Simulation summary

Formula; Symmetry; Theory; Frequency of the lowest Γ-point optical mode (negative values denote imaginary frequencies) [cm-1]
tetragonal gadolinium platinum aluminum silicide (Gd2PtAl4Si2); I4/mmm, No. 139; PET-OMat-S (machine-learned potential); 77.30